compound & space group & system & theory & remark & isotropic hyperfine parameter a(⁶⁹Ga) [MHz] & b(⁶⁹Ga) (axial hf term, A∥ = a + 2b) [MHz] \\
\hline
α-gallium(III) nitride & - & Sc–Fe defect pair (ScGa–FeGa), charge +1, spin 2, about C1 symmetry, nucleus: Ga with 4 N at 1.93 to 2.00 Å, 3.18 Å from the atom with the most spin & DD-PBE0 on HSE06 geometries & the isotropic part lacks core polarization & 16.4 & 1.59 \\
β-gallia & C2/m & substitutional Nb on the Ga site (NbGa), charge +1, spin 1/2, on the Ga site with 6 O at a mean 2.00 Å, about Cs symmetry, nucleus: Ga with 4 O at 1.82 to 1.90 Å, 3.38 Å from the atom with the most spin & PBEsol on HSE06 geometries & the isotropic part lacks core polarization & 22.8 & 0.54 \\
zinc-blende GaP & F-43m & Sb on Ga's site, charge -1, spin 1/2, about C3v symmetry, nucleus: Ga with 4 P at 2.35 to 2.37 Å, 3.29 Å from the atom with the most spin, mean of 3 alike & HSE06 & the isotropic part lacks core polarization & -24.5 & 1.97 \\
zinc-blende gallium(III) arsenide & F$\bar{4}$3m & Si–Ga defect pair (SiAs–GaAs), charge 0, spin 1/2, about C1 symmetry, nucleus: Ga with 3 As at 2.43 to 2.47 Å and 1 Ga at 2.52 Å, 2.52 Å from the atom with the most spin & DD-PBE0 on HSE06 geometries & sensitive to the k-mesh; the isotropic part lacks core polarization & 169 & 42.8 \\
rutile germanium oxide & - & Ga–Ga defect pair (GaGe–GaGe), charge 0, spin 1, about Cs symmetry, nucleus: Ga with 6 O at 1.89 to 2.06 Å, part of the defect, 2.06 Å from the atom with the most spin & PBEsol on HSE06 geometries & not a gapped ground state in this method; the isotropic part lacks core polarization & -20.3 & 0.19 \\